compound	symmetry	functional	density of states within about 0.2 eV of the Fermi level [states/eV per atom]
Ti5Nb	Amm2	rSCAN	1.199